TiVO4 (Cmmm), neutral Ti vacancy, 24-atom cell
functional: PBE
net spin magnetization integrated over the cell: 0.000 Bohr magnetons
max. atomic spin moment m_s: 0.000 Bohr magnetons

Al3Hf (C2/m, No. 12), Ti substitutional on Hf, substitution level 1/8
functional: PBEsol
substitution energy E_sub: 0.06 eV

tetragonal Si2W (I4/mmm, No. 139), (110) surface, 11.4-Å-thick slab
functional: PBEsol
N(E) within ~0.2 eV of E_F: 0.512 states/eV per atom

t-O2Zr, (100) surface, 5.4-Å-thick slab
functional: r2SCAN
CBM depth below vacuum: 1.92 eV
experiment: O2Zr (phase not stated): electron affinity = 2.4 eV